Computed values

Compound	Symmetry	System	Method	Remark	Result
interstitially incorporated La in amorphous Si₄O₅N₂	-	charge q = +2, EF − E_VBM = Eg/2, mean of the per-cell minimum-energy sites	HSE06 on r²SCAN geometries	not checked against measurements; a learned potential made the glass; charge or spin leaves the guest in some cells	solution energy relative to a free lanthanum atom -5.05 eV
ZrSi2	Cmcm	Ir on Si's site, the lowest of the inequivalent sites, rich limits set by the pure elements or spontaneous vacancies, ignoring other compounds	optB86b-vdW on r²SCAN geometries	not checked against measurements	solution energy of Ir under Zr-rich conditions, relative to bulk Ir -1.13 eV; solution energy of Ir under Si-rich conditions, relative to bulk Ir -0.12 eV
TiAl3	I4/mmm	Rh on Ti's site, rich limits set by the pure elements or spontaneous vacancies, ignoring other compounds	optB86b-vdW on r²SCAN geometries	not checked against measurements	solution energy of Rh under Ti-rich conditions, relative to bulk Rh -0.09 eV; solution energy of Rh under Al-rich conditions, relative to bulk Rh -1.70 eV
HfC	Fm-3m	Al on C's site	optB86b-vdW on r²SCAN geometries	not checked against measurements	defect formation energy of dissolved Al, carbon chemical potential from diamond, Al from its bulk 4.90 eV
Al₃Nb	I4/mmm	nickel incorporated on the niobium sublattice, chemical potentials bounded by the elemental phases or spontaneous vacancy formation, competing compounds not considered	RPBE on r²SCAN geometries	not checked against measurements	solution energy of Ni under Nb-rich conditions, relative to bulk Ni 1.26 eV; solution energy of Ni under Al-rich conditions, relative to bulk Ni -0.42 eV
interstitially incorporated Ir in amorphous Zr₂Al₂O₇	-	charge q = +1, EF − E_VBM = Eg/2, mean of the per-cell minimum-energy sites	r²SCAN+rVV10 on r²SCAN geometries	not checked against measurements; a learned potential made the glass	E_sol (ref. bulk Ir) 2.84 eV; solution energy relative to a free iridium atom -4.73 eV
interstitially incorporated Cu in amorphous Ti₃₇Al₂₇C₃₆	-	inserted into the largest voids, then relaxed, average over sites	DFT-r2SCAN	not checked against measurements; a learned potential made the glass; an estimate, as the glass settled further at some sites	E_sol (ref. bulk Cu) -0.05 eV
interstitially incorporated Ir in amorphous Si₂N₂O	-	in the 0 charge state, mean over the most stable site of each cell	PBEsol on r²SCAN geometries	not checked against measurements; a learned potential made the glass; the guest binds to a flaw of the glass in some cells	E_sol (ref. bulk Ir) 2.50 eV; solution energy relative to a free iridium atom -5.87 eV
TiSi₂	Cmcm	gallium incorporated on the titanium sublattice, chemical potentials bounded by the elemental phases or spontaneous vacancy formation, competing compounds not considered	PBEsol on r²SCAN geometries	not checked against measurements	solution energy of Ga under Ti-rich conditions, relative to bulk Ga 4.56 eV; solution energy of Ga under Si-rich conditions, relative to bulk Ga 2.54 eV
Al₃Ni₂	P3̄m1	gold incorporated on the aluminum sublattice, most stable of the symmetry-inequivalent sites	optB86b-vdW on r²SCAN geometries	not checked against measurements	defect formation energy of dissolved Au, chemical potentials fixed by bulk Au and bulk Al 1.02 eV
MoC	P-6m2	Be on C's site, rich limits set by the pure elements or spontaneous vacancies, ignoring other compounds	DFT-r2SCAN	not checked against measurements	solution energy of Be under Mo-rich conditions, relative to bulk Be 2.81 eV; solution energy of Be under C-rich conditions, relative to bulk Be 3.24 eV
Ti2CN	I41/amd	interstitial Ni, an ordered alloy	DFT-r2SCAN	not checked against measurements	dissolution energy of Ni, referenced to bulk Ni 5.24 eV
AlTa₂C	P6₃/mmc	Cl at a vacancy trap on the C sublattice, Cl neighbouring 6 Ta and 6 C, vacancy creation included, Cl from HCl precursor giving off H₂, C removed to its elemental phase	PBEsol on rescaled r²SCAN geometries	not checked against measurements; a site further from the vacancy may bind it more	heat of solution without zero-point correction 5.92 eV; energy of dissolution (r2SCAN ZPVE included) 5.94 eV
RhSi	Pnma	sodium interstitial defect	PBEsol on r²SCAN geometries	not checked against measurements; it pushes an atom of Si off its site	dissolution energy of Na, referenced to bulk Na 4.66 eV
interstitially incorporated Ni in amorphous La₂Hf₂O₇	-	charge q = +1, EF − E_VBM = Eg/2, mean of the per-cell minimum-energy sites	DD-PBE0 on r²SCAN geometries	not checked against measurements; a learned potential made the glass	solution energy relative to a free nickel atom -3.08 eV
WN	Pm3̄m	gallium incorporated on the tungsten sublattice	optB86b-vdW on r²SCAN geometries	not checked against measurements	defect formation energy of dissolved Ga, chemical potentials fixed by bulk Ga and bulk W 2.75 eV